Computed values

strontium zinc oxysulfide in #186
functional: DFT-r2SCAN
bulk modulus: 70 GPa

Ca3MgSe4 in #65
functional: r²SCAN+rVV10
bulk modulus: 57 GPa

Ca2Ni6P3 in #189
functional: DFT-r2SCAN
bulk modulus: 130 GPa

NiHfBr6 in #163
functional: r²SCAN+rVV10
bulk modulus: 18 GPa